Crystal; Space group; System; Method; Remark; Result; measured
Ti2V2W2Zn; No. 139; spin-orbit: if heavy; Eliashberg theory (on r2SCAN's linear response, with PBEsol's spin-orbit correction); -; "superconducting critical temperature Tc from the isotropic Eliashberg equations 7.6 K; Tc (anisotropic Eliashberg, r2SCAN, any SOC correction included) 8.2 K; total EPC strength 0.83; logarithmic moment ω_log of the Eliashberg spectral function at the r2SCAN level, after any spin-orbit correction 17.0 meV; electronic heat capacity coefficient calculated with r2SCAN, after any correction for spin-orbit interaction 36.17 mJ/(mol K²); intrinsic London penetration depth from r²SCAN, with any correction for spin-orbit coupling 65 nm"; -
SO2 (sulfur(IV) oxide); No. 41; -; r2SCAN+rVV10; -; formation energy -1.07 eV/atom; -
SnSe (tin(II) selenide); No. 160; (11-20) face; r2SCAN+rVV10; perhaps lowered by a distortion; surface energy γ 0.39 J m-2; -
SnGeTe2; Cm; temperature: 900, bands: hse06, carriers: electrons, doping: 19; AMSET without the carriers' screening of phonons (r2SCAN's bands fitted to HSE06's, with spin-orbit coupling); -; "polar optical phonon (POP) fraction of intrinsic electron scattering at 900 K 70 %; intrinsic electron–polar-phonon scattering rate at 900 K 57.1 per ps; σ (AMSET, ne = 10¹⁹ cm⁻³, T = 900 K) 166 S/cm; Seebeck coefficient calculated with AMSET at 900 K and an electron concentration of 10¹⁹ cm⁻³ -346 μV K⁻¹"; -
Na2BaTe; No. 139; -; r2SCAN+rVV10; -; "theoretical density 3.11 g/cm³; signed distance to the hull of all other phases (positive above) 89 meV atom⁻¹; E_coh 2.72 eV/atom; electronic density of states at the Fermi level N(EF) 0.27 per eV per atom"; -
Zr4BeB7 (011) surface; No. 35; -; r²SCAN; -; surface energy γ 2.93 J m-2; -
V3W; Pm-3n; -; r²SCAN; -; cell volume per atom 14.2 Å³ per atom; -
YMg5Al9C10 (001) surface; No. 1; -; r²SCAN; -; surface energy γ 1.35 J m-2; -
spinel magnesium ferrite; -; -; r2SCAN+U; -; "maximum local moment m_max 4.03 μ_B; magnetisation μ0M 0.00 T; magnetic energy difference ΔE = E_other − EFM (lowest-energy other order) -2 meV per magnetic atom"; ordered moment 3.89 μB (spinel, for Fe, Fe3+ on tetrahedral A site, 14 mol% Mg on A sites, neutron diffraction), saturation magnetisation 0.14 T (spinel)
RbAuSnTe3; No. 72; -; r²SCAN; -; cell volume per atom 38.8 Å³ per atom; -
lithium strontium hexafluoroaluminate (LiSAF); -; -; DD-r2SCANH with spin-orbit coupling; -; calculated VBM–CBM gap 13.78 eV; optical gap 10.4 eV (optical absorption edge)
SrLaTiN3; P4/nmm; -; r²SCAN; -; formation energy -1.57 eV/atom; -
Al2GeSe; No. 122; temperature: 300, grain: 20; r2SCAN+rVV10; -; lattice contribution to the c-axis thermal conductivity at 300 K from Boltzmann transport theory at the r2SCAN level 23.37 W/mK; -
RbTlGa2Te3; C2/m; (131) surface; r2SCAN+rVV10; -; surface energy γ 0.31 J m-2; -
La3YCr4O16; P-4; -; r2SCAN+U; -; formation energy -2.77 eV/atom; -
Y2AlTe2Cl5; No. 12; -; HSE; -; calculated VBM–CBM gap 3.18 eV; -